Computed values

Within r2SCAN+rVV10, a 6-layer stack of BN in Ab Bc Ca Ab Bc Ca stacking (sites lettered from the bottom, anions in capitals) (remark: not checked against measurements) is found to have a mean electrostatic potential at layer 5's atoms minus layer 4's (from the bottom) of 122.0 mV, an electron transfer upward from layer 4 to layer 5 of -3.20 ×10¹² cm⁻², a mean electrostatic potential at layer 6's atoms minus layer 5's (from the bottom) of 93.8 mV and an electron transfer upward from layer 5 to layer 6 of -2.95 ×10¹² cm⁻². a 5-layer stack of MoS2 in AbA BcB CaC AbA BaB stacking (sites lettered from the bottom, anions in capitals) was studied in r2SCAN+rVV10 (remark: not checked against measurements), where its mean electrostatic potential at layer 5's atoms minus layer 4's (from the bottom) equals -8.7 mV and its electron transfer upward from layer 4 to layer 5 equals 0.05 ×10¹² cm⁻². a 5-layer stack of WSe2 in AbA BcB CaC AbA CaC stacking (sites lettered from the bottom, anions in capitals) was studied in r2SCAN+rVV10 (remark: not checked against measurements), where its mean electrostatic potential at layer 5's atoms minus layer 4's (from the bottom) equals 38.7 mV and its electron transfer upward from layer 4 to layer 5 equals -1.35 ×10¹² cm⁻².